orthorhombic tungsten molybdenum silicide (W2MoSi6) (C222, no. 21) was studied in HSE06, where its computed direct band gap equals 1.047 eV.